| crystal | method | remark | energy of substitutional Si above the most favourable Si configuration there [eV] | relative energy of the substitutional Si–vacancy pair on W sites, referenced to the most stable Si state there [eV] |
|---|---|---|---|---|
| in-plane diffusion of Si in the Σ3 (112)/[1-10] symmetric tilt GB of BCC W | RPBE | the same calculation in r2SCAN missed its lab check | 0.00 | 2.48 |